First-principles data

r2SCAN predicts that Na solute at the Σ9(114)[1-10] STGB in bcc Mo (most open Mo substitutional site, solute coverage 1/0.84 nm⁻²) (remark: this method missed its lab check) has a segregation energy from a substitutional site in bulk Mo (negative if bound) of -1.75 eV.